DFT results

r²SCAN run on Hg5S5TeZn (space group Cm) finished: mean distance from the Hg site to its first shell of neighbours = 2.939 Å
rVV10 run on ordered GaTe0.75Se0.25 (space group P3m1), strained +0.75% in shear between [0001] and [11-20] (remark: doubtful: the gap is so narrow that the bands may be crossed or inverted) finished: calculated smallest direct gap = 0.226 eV